Simulation summary

crystal  space group  case  functional  remark  lowest zone-center optical phonon frequency (negative if imaginary) [cm-1]
NbWTiC2  R3m, no. 160  -  PET-OMat-S (machine-learned potential)  -  120.5
SnBaO3  Pm-3m, no. 221  at 8 GPa  PET-OMAD-S+D3(BJ) (machine-learned potential)  -  142.7
TaPd3  Pm-3m  on the lattice of TaRh3  DFT-PBEsol  -  132.1
Pt2Si  I4/mmm  +3.6% uniaxial strain along [100], other dimensions held  DFT-PBEsol  -  131.9
GaAlSc3N5  Imm2, no. 44  +2.25% biaxial strain in the (010) plane, other dimensions held  DFT-PBE  -  -57.49
zinc blende GaP  -  +1% biaxial strain in the (110) plane  GFN1-xTB (tight binding)  -  288.6
C  R-3m  -2% biaxial strain in the (0001) plane  DFT (LDA)  -  23.19
La2BiF2Cl  P4mm  -  DFT-PBE  -  40.05
FeNaAs  P4/nmm, no. 129  +2% uniaxial strain along [001]  DFT-PBE  doubtful  137.2
GaIn2AsSb2  P3m1, no. 156  -  DFT-PBEsol  -  33.27
Ga2InScO6  P-3m1, no. 164  -  SevenNet-0 (machine-learned potential)  -  91.15
ordered CdS0.5Se0.5  P-4m2, no. 115  -1% uniaxial strain along [100]  Stillinger-Weber (force field)  -  117.8
BaBrI  F-43m, no. 216  -  PBE+D3  -  75.40
Cr3Si  Pm-3n  -  MACE-MPA-0 (machine-learned potential)  -  181.2
B3Sb2As  Imm2, no. 44  +0.75% biaxial strain in the (001) plane  DFT-PBEsol  -  122.7
Al2CuPt  P4mm, no. 99  -  PET-OMat-S (machine-learned potential)  -  85.11